Computed values

Task: estimate the PBEsol on HSE06 geometries result for Cr replacing Ge (CrGe) in tetragonal germanium(IV) oxide (charge 0, spin 1, about D2h symmetry, nucleus: Ge with 6 O at 1.86 to 1.91 Å, 2.87 Å from the atom with the most spin, mean of 2 alike) (remark: the sign means little, as η is near 1).
Answer: germanium-73 quadrupole coupling constant (QCC) 15.5 MHz